formula & space group & system & functional & remark & result & experiment \\
\hline
BaCaF4 (11-20) & #166 & slab thickness = 8.3 Å & PBEsol & - & electron affinity (EA) 0.83 eV & - \\
NaLiTaNbO6 & #146 & Ni-on-Li substitution, 1-in-4 replacement & PBEsol & - & total spin moment m_s of the cell 1.001 μ_B; largest local magnetic moment (spin contribution) 1.060 μ_B & - \\
VMnN (110) & #109 & slab thickness = 4.2 Å & PBE & doubtful & net magnetic moment μ 0.53 μB/atom & - \\
SiO2 & #182 & neutral O-site vacancy (site 1 of 2), supercell size: 36 atoms & PBE & - & mean outward relaxation of the nearest neighbours around the defect -0.321 angstrom; largest displacement of a host atom 0.630 angstrom & - \\
Nb2ZrC3 & #164 & O-on-C substitution (next to 3 Nb and 3 Zr), doped with 8.33% oxygen & PBEsol & - & DOS within ~0.4 eV of E_F 0.288 states/eV per atom & - \\
zinc-blende HfC (110) & - & slab thickness = 8.8 Å & PBE & doubtful & vacuum work function 3.02 eV & HfC (Fm-3m): work function = 3.4 eV \\
MoGaAs & I4mm & (100) surface, 6.6 Å film & r2SCAN & - & vacuum work function 4.50 eV & - \\
WMoTeS3 & - & 2D slab & LAK & doubtful: it includes the strain energy of another functional's geometry & ΔE_mix vs. isostructural 2D WMoTe4 and 2D WMoS4 32.20 meV/atom & - \\
ZnIn2 & I4/mcm & (101) surface, 10.8 Å film & PBE & - & mean NN distance 2.868 angstrom; distance between the top and bottom atomic planes of the slab 9.473 angstrom; shortest interatomic distance d_min 2.689 angstrom & - \\
B2AsSb (11-20) & #160 & slab thickness = 3.5 Å & HSE06 & - & theoretical bandgap energy 1.83 eV & - \\
NiCu2Al3 & #10 & - & PBE & - & DOS within ~0.4 eV of E_F 0.221 states/eV per atom & - \\
Hf3W3C5 & Cm & neutral W vacancy (site 2 of 2), 33-atom cell & r2SCAN & - & DOS within ~0.4 eV of E_F 0.299 states/eV per atom & - \\